Simulation summary

We ran ωB97M-V//r2SCAN+rVV10 on N(SiH3)3/bare AlN(10-10) (coverage 1.08 per nm², reacted: split into Si3NH7 (on N) and 2 × H (on Al), 2 Si-H bonds opened) (remark: not checked against measurements; other products may be lower) and found that its reactive adsorption energy from the gas (negative if exothermic) is -5.40 eV.
When the solution-phase reaction H3PO4 + SiF(OH)2(CH2SiH3) → SiH3(CH3) + SiF(OH)2(OP(O)(OH)2) with water as the solvent (1 mol dm⁻³ in pure water, undissociated forms, no explicit solvent) is calculated with ωB97M-V/C-PCM//B3LYP-D4 (remark: checked against only a few measurements), the free energy of reaction ΔGr (T = 25 °C) is -82.3 kJ/mol.
When C on O's site next to Nb on Hf's site in monoclinic HfO2 (P21/c) (charge +2, spin 1/2, on the O site with 3 Hf at a mean 2.08 Å, about C1 symmetry, nucleus: Nb with 6 O at 1.99 to 2.19 Å and 1 C at 2.02 Å, part of the defect, 2.02 Å from the atom with the most spin) is calculated with DD-PBE0 on HSE06 geometries (remark: transition-metal guests' couplings missed their lab check; much of the isotropic part may be the PAW potential's error; the PAW potential put a test molecule's isotropic part far off; the orbital term is left out, and may be large), the isotropic HFCC of niobium-93 is 13.7 MHz.
When a bilayer of GaSe-type In2SSe (Se-In-In-S from the bottom) on GaSe-type In2SSe (S-In-In-Se from the bottom) midway between AbbA BaaB and AbbA CbbC stacking (registry given bottom first, anions in caps) is calculated with DFT (LDA) (remark: not checked against measurements), the stacking energy relative to AbbA BaaB is 17.26 meV per unit cell and the interlayer distance between facing atomic planes is 3.052 Å.